First-principles data

- CuAu-ordered AlGaAs2 (P-4m2): GGA-PBE (remark: doubtful) εs 14.2
- AlInS3 (Cm, #8), -3% uniaxial strain along [010], other dimensions held: PBE+D3(BJ) εs 22.5
- KYS2 (R-3m), on the lattice of KBiS2: GGA-PBE εs 14.3
- MgTe3 (P-421m, #113): GGA-PBEsol (remark: doubtful) εs 28.5
- YAlN2 (R-3m): GGA-PBEsol (remark: doubtful) εs 53.5
- Ge5SnN8 (I-4, #82): GGA-PBEsol εs 14.0
- calcite-type ScBO3 (R-3c): GGA-PBEsol εs 14.4
- ZnCdS2 (P3m1, #156), +2% uniaxial strain along [0001], other dimensions held: GGA-PBEsol (remark: doubtful) εs 9.7
- MoSeTe (R3m), +4.5% shear strain between [1-100] and [0001]: PBE+D3(BJ) εs 17.9
- K3NaS2O8 (P-3m1), at 7.5 GPa: GGA-PBEsol εs 5.7
- wurtzite AlAs (P63mc), -1.5% biaxial strain in the (0001) plane: LDA εs 11.3 [measured: unstrained AlAs (zincblende, F-43m): static permittivity = 10.1 (298 K)]
- NbTaLi2S6 (R3, #146), -2% biaxial strain in the (0001) plane: GGA-PBE (remark: doubtful) εs 77.5